Computed values

[r2SCAN] SnAs₄O₁₂ (101) surface (Pbcn): surface energy = 0.7 J/m^2
[r2SCAN] TcCo₂In₄ (113) surface (P4/mmm): surface energy = 1.2 J/m^2
[r2SCAN] Mg₂GaSbN₄ (001) surface (Pmn2₁) (remark: may be polar): surface energy = 1.5 J/m^2
[r2SCAN] BaInGeF (P4/nmm), (102) surface: surface energy = 0.5 J/m^2
[r2SCAN] Ru3Sn7 (Im-3m), (111) surface: surface energy = 1.0 J/m^2
[r2SCAN] Fe₅Pd₇ (111) surface (P4/mmm): surface energy = 1.9 J/m^2
[r2SCAN] Fe2P-type Pt2Ge (P-62m), (11-21) surface: surface energy = 1.2 J/m^2
[r2SCAN+rVV10] chalcopyrite MgSnAs₂ (102) surface: surface energy = 0.8 J/m^2
[r2SCAN+rVV10] Bi₂Sb₂S₃ (10-17) surface (R-3m): surface energy = 0.6 J/m^2
[r2SCAN+U] MgMo₂O₄ (110) surface (Fd-3m): surface energy = 1.7 J/m^2
[r2SCAN] Rb₃CuO₂ (101) surface (P4₁2₁2) (remark: perhaps lowered by a distortion): surface energy = 0.4 J/m^2
[r2SCAN+rVV10] Na2S (Pnma), (011) surface: surface energy = 0.5 J/m^2
[r2SCAN+rVV10] CsSn₆Te₈ (4-2-21) surface (P-3): surface energy = 0.4 J/m^2
[r2SCAN] CaNi5Si2 (I4/mmm), (100) surface, no spin: surface energy = 1.3 J/m^2
[r2SCAN+rVV10] CuAu-ordered Ga₂SbAs (113) surface (P-4m2): surface energy = 0.8 J/m^2
[r2SCAN] CuPt-ordered InGaP2 (R3m), (11-20) surface: surface energy = 0.7 J/m^2